First-principles data

r2SCAN+rVV10 predicts that a (103)-oriented BiInS3 surface (space group Pnma, orthorhombic) (terminated by S over 3 S) has an outward relaxation of surface S atoms relative to the slab center of -0.05 Å.